At the LAK level, As replacing Te (site 1 of 4) in a sheet of Sb₂STe₂ (1/8 substitution) (remark: doubtful) shows a work function of 5.56 eV.

At the r2SCAN level, the (100) surface of Sc3Cu in Pnma (9.2 Å film) shows a work function of 2.57 eV.

At the WC level, the Sc₅SeS₅(010) surface in P1̄, No. 2 (thickness t = 10.9 Å) shows a work function of 3.56 eV.

At the HISS level, the (100) surface of Au3In4Sb2 in Immm (9.3 Å film) (remark: doubtful) shows a work function of 4.29 eV.

At the vdW-DF3-opt2 level, the (001) surface of Zr6Ru5Pd in Immm (20.7 Å film) shows a work function of 4.32 eV.

At the PBEsol level, the (100) facet of magnesium lutetium germanide MgLu₂Ge₂ in P4/mbm, No. 127 (thickness t = 14.1 Å) shows a work function of 3.27 eV.

At the EV93 level, a slab model of the (100) surface of intermetallic Zn₂In₃ (film thickness ~11 Å) shows a work function of 3.59 eV.

At the PBEsol level, the (0001) surface of Co3Ga2Al2 in R-3m (6.4 Å film) shows a work function of 4.70 eV.